First-principles data

Compound & Case & Theory & Remark & Result \\
\hline
cyclo[CCH(O)CHCHCH] adsorbed on Rh(211) & - & RPBE//rev-vdW-DF2 & the same calculation in rev-vdW-DF2 missed its lab check & formation energy (against H2O(g), CH4(g) and H2(g)) 7.60 eV \\
(H2)_i in amorphous In–Ga–Zn–O (In:Ga:Zn = 1:3:6) & mean over sites beside voids, Fermi level at the conduction band minimum, against H2 gas & HSE06 hybrid DFT & a learned potential made the glass; not checked against measurements & formation energy (charge 0, where H2 stays whole) 0.14 eV \\
CH3CH2C adsorbed on Si-terminated Mo3Si(110) & - & RPBE//rev-vdW-DF2 & the same calculation in rev-vdW-DF2 missed its lab check & formation energy (against CH4(g) and H2(g)) 3.22 eV \\
F dopant at the O site of amorphous In-Zn-O with cation ratio In:Zn = 1:3 & at an O site originally bonded to Zn at 1.93 Å, Zn at 1.96 Å, In at 2.17 Å, Zn at 2.19 Å, Fermi level at the conduction band minimum, against ½F2 and ½O2 & r2SCAN meta-GGA & a learned potential made the glass; not checked against measurements; one site in one model; in a larger cell the conduction band may take its electrons & formation energy (charge -1) 0.76 eV \\
SiCl adsorbed on Si-terminated TaSi2(10-12) & - & rev-vdW-DF2 & this method missed its lab check & formation energy (against SiH4(g), HCl(g) and H2(g)) -1.59 eV \\
CH2C(NH)NH2 adsorbed on the Ni/Si-terminated NiSi(111) surface & - & rev-vdW-DF2 & this method missed its lab check & formation energy (against CH4(g), NH3(g) and H2(g)) 1.09 eV \\
N_O defect in amorphous InGaZnO4 with a low mass density of 5.24 g cm⁻³ & at an O site originally bonded to Ga at 1.84 Å, Ga at 1.84 Å, Zn at 2.04 Å, Fermi level at the conduction band minimum, against ½N2 and ½O2 & HSE06 hybrid DFT & a learned potential made the glass; not checked against measurements, and a related check on crystals missed; one site in one model & formation energy (charge +1) 5.48 eV; formation energy (charge -1) 3.93 eV \\
H interstitial near the amorphous Al2O3/amorphous InGa3Zn2O8 interface & 0.6 Å into the amorphous InGa3Zn2O8 from interface 1, bonded to 1 O at charge +1, bonded to 1 Ga + 1 Zn at charge -1, Fermi level at the VBM of amorphous InGa3Zn2O8, against H2 molecules & HISS & one site in one model; its depth differs with its charge; not checked against measurements & formation energy (charge -1) 4.69 eV \\